α-quartz SiO2 (space group P3221), Al on Si's site next to S on O's site, charge 0, spin 1/2, about C1 symmetry, nucleus: S with 1 Si at 2.12 Å and 1 Al at 2.33 Å, part of the defect and with the most spin | DFT-HSE06 (remark: the isotropic part lacks core polarization) | smallest-magnitude principal value of the ³³S hyperfine tensor: -61.3 MHz | ³³S principal hyperfine coupling constant of intermediate magnitude: -62.4 MHz | largest-magnitude principal component of A(³³S): 186 MHz
4H-SiC, defect pair of S at the C position and vanadium at the Si position, 4H polytype, charge +1, spin 1, on the quasi-cubic site of C and the quasi-cubic site of Si, about C3v symmetry, nucleus: S with 3 Si at 2.18 Å and 1 V at 2.31 Å, part of the defect, 2.31 Å from the atom with the most spin | DFT-HSE06 (remark: the isotropic part lacks core polarization) | smallest-magnitude principal value of the ³³S hyperfine tensor: -10.3 MHz | ³³S principal hyperfine coupling constant of intermediate magnitude: -10.3 MHz | largest-magnitude principal component of A(³³S): -11.3 MHz
wurtzite ZnO (space group P63mc), S on O's site next to a vacancy of Zn, charge -1, spin 1/2, about Cs symmetry, nucleus: S with 3 Zn at 2.30 to 2.31 Å, part of the defect and with the most spin | DFT-HSE06 (remark: this charge is never the stable one; the isotropic part lacks core polarization) | smallest-magnitude principal value of the ³³S hyperfine tensor: 35.2 MHz | ³³S principal hyperfine coupling constant of intermediate magnitude: 35.2 MHz | largest-magnitude principal component of A(³³S): 203 MHz